First-principles data

| formula | space group | system | functional | volume [Å³/atom] |
|---|---|---|---|---|
| HfNbGe2O8 | I-4 | - | PBE | 10 |
| Pb2SeTe | P4mm | +1% uniaxial deformation along [001] | PBEsol | 32 |